With rev-vdW-DF2, we obtain for the reaction Ni(tmeda)Cl2* → Ni(CH3N(CH2)CH2CH2N(CH3)CH3)Cl2* + H* on Al-terminated Ni2Al3(10-11) (tmeda: tetramethylethylenediamine) (remark: this method puts whole depositions too far uphill) an energy of reaction with all species adsorbed separately of -0.25 eV.

With RPBE//r²SCAN+rVV10, we obtain for the reaction O-H* + O-Sn(OMe)3* → (O)2Sn(OMe)2* + MeOH (later ligand exchange; following O-H* + Sn(OMe)4 → O-Sn(OMe)3* + MeOH; the grafted Sn is bonded to one O and one OH of the surface) on hydroxylated rutile SnO2(110), with 4.7 terminal OH and 4.7 bridging OH per nm² (1.29 nm² cell) (remark: not checked against measurements; sensitive to the slab's thickness; the starting surface has a lower form) an E_rxn to fully separated products of 0.36 eV, an E_rxn to the isolated products, best site sampled of 0.50 eV, a reaction energy, final state = products on the surface before desorption of 0.28 eV and a desorption energy of the gaseous product of 0.08 eV.

With optB88-vdW//rev-vdW-DF2, we obtain for the dissociation of adsorbed SiClI3 into adsorbed SiClI2 and I on Mo/Si-terminated tetragonal MoSi2(110) (remark: not checked against measurements) an energy of reaction with all species adsorbed separately of -0.76 eV.

Calculations on the reaction O-AlEt2* + O3 → O-AlEt(OOOEt)* (oxidant's insertion; following O-H* + AlEt3 → O-AlEt2* + C2H6; the grafted Al is bonded to one O and one OH of the surface) on alpha-cristobalite SiO2 (101) surface, single silanol coverage 4.9 /nm² (1.63 nm² surface cell) with HSE06-D3(BJ)//r²SCAN+rVV10 (remark: not checked against measurements) yield an energy of the product relative to the separated reactants of -3.85 eV and a reaction energy relative to the separated reactants, product at the best site found of -4.02 eV.

With rev-vdW-DF2//r²SCAN+rVV10, we obtain for the etch step (*N)2(*NH)SiF + F2(g) → (*N)2SiF2···*NHF (F2 adding across the Si-N back bond (to *NH)) on amorphous Si3N4 terminated with 4.3 F atoms and 4.3 NH groups per nm² (Si bound before reaction to one F (1.59 Å) and three N (1.69, 1.80 and 1.84 Å), 1.16 nm² in-plane cell) (remark: not checked against measurements; its edge-sharing tetrahedra may be unusually reactive; one patch of a glass that a learned potential made; one site of one small amorphous model; other bonds change too; the surface is metastable, as it has a lower form) an E(product) − E(separated reactants) of -4.85 eV.

Calculations on the reaction Ni(EtCp)2* → Ni(EtCp)* + (EtCp)* on Ni(111) with r²SCAN+rVV10//rev-vdW-DF2 (remark: this method puts whole depositions too far uphill) yield an energy of reaction with all species adsorbed separately of -1.74 eV.

Calculations on the reaction N2O* → N2* + O* on Ir(111) precovered with 1.9 hfac per nm² (1.61 nm² cell, hfac: hexafluoroacetylacetonate) with optB88-vdW//rev-vdW-DF2 (remark: not checked against measurements) yield an energy of reaction with all species adsorbed separately of -2.22 eV.

Calculations on the reaction OH* → H* + O* on Ni-terminated δ-Ni2Si(100) (axes b < a < c) precovered with 13.4 Si per nm² (surface cell area 1.05 nm²) with r²SCAN+rVV10//rev-vdW-DF2 (remark: not checked against measurements; the surface itself rearranges) yield an energy of reaction with all species adsorbed separately of -0.83 eV.

Calculations on the reaction Si3H8* → SiH3SiHSiH3* + H* on Si-terminated IrSi(011) (axes b < a < c) precovered with 2.5 CH2CHCH2 per nm² (surface cell area 1.57 nm²) with rev-vdW-DF2 (remark: not checked against measurements; it may split as it lands; the layer rearranges into a higher form than its reference, and a lower one may exist; an adsorbate has partly split) yield an energy of reaction with all species adsorbed separately of -1.44 eV.

With RPBE//rev-vdW-DF2, we obtain for the reaction Hf(CH3O)(MeCp)* → Hf(MeCp)* + CH3O* on Si-terminated HfSi(210) (axes b < c < a) (remark: this method puts whole depositions too far uphill) an energy of reaction with all species adsorbed separately of 0.77 eV.

With rev-vdW-DF2, we obtain for the reaction RhCl(CO)2* → RhCl(CO)* + CO* on Rh(100) (remark: this method puts whole depositions too far uphill) an energy of reaction with all species adsorbed separately of -0.35 eV.

Calculations on the reaction In-O + HCl → In-Cl + H-O of one molecule with one In-O bond in amorphous In2O3 (at one 2.02 Å bond picked for a low product, with the attacked In bonded to 5 O, and the leaving O to 3 In at angles of 91° and 119° to the bond) with r²SCAN on r²SCAN+rVV10 geometries (remark: the same calculation in r2SCAN+rVV10 missed its lab check on reaction energies; a learned potential made the glass; other bonds change too; the search is unsure in glasses with a metal; the molecule falls apart with no barrier; the attacked bond doesn't fully break) yield an E(product) − E(empty glass) − E(free molecule) of -0.26 eV.

With r²SCAN+rVV10//rev-vdW-DF2, we obtain for the reaction H2* → 2 H* on Si-terminated Mo3Si(110) precovered with 17.7 H per nm² (1.35 nm² cell) (remark: not checked against measurements; an adsorbed state may be short-lived; the layer rearranges into a higher form than its reference, and a lower one may exist; the search may have missed a lower arrangement of the layer) an energy of reaction with all species adsorbed separately of 0.23 eV.

With rev-vdW-DF2, we obtain for the surface reaction BH3_ads → BH2_ads + H_ads on single-crystal Pt(111) (remark: not checked against measurements) an energy of reaction with all species adsorbed separately of -0.15 eV.

Calculations on CH3OH(ads) → CH3(ads) + OH(ads) on Cl-covered Ru(0001), initial Cl coverage 5.9 atoms nm⁻² (surface cell area 1.02 nm²) with rev-vdW-DF2 (remark: not checked against measurements) yield an energy of reaction with all species adsorbed separately of -0.01 eV.

With r²SCAN+rVV10, we obtain for the reaction Si-Si + HCl → Si-Cl + H-Si of one molecule with one Si-Si bond in silicon-rich hydrogenated amorphous silicon nitride (SiN:H) with 13% H (modelled as Si52N56H16) (at one 2.6 Å bond picked for a low product, with the attacked Si bonded to 2 N and 2 Si, and the leaving Si to 1 N and 3 Si at angles of 109°, 112° and 126° to the bond) (remark: this method missed its lab check on reaction energies; the glass is a bond-switching model; the molecule splits at another bond first) an E(product) − E(empty glass) − E(free molecule) of -0.99 eV.